DFT results

formula  space group  theory  result
La6YAl2  C2/m  DFT-r2SCAN  C44 22.3 GPa; C55 13.5 GPa; C66 28.5 GPa; C15 -6.0 GPa; C25 3.8 GPa; C35 7.2 GPa
BaPt5Ga2  Immm  DFT-r2SCAN  C44 40.6 GPa; C55 74.9 GPa; C66 46.1 GPa
Ag4Bi2O5  Pnna  DFT-r2SCAN  C11 106 GPa; C12 30.9 GPa; C13 32.1 GPa; C22 50.4 GPa; C23 26.4 GPa; C33 59.4 GPa
Y6BiSb2Te3  C2/m  r²SCAN+rVV10  C44 69.9 GPa; C55 30.6 GPa; C66 26.5 GPa; C15 19.8 GPa; C25 -10.0 GPa; C35 -7.7 GPa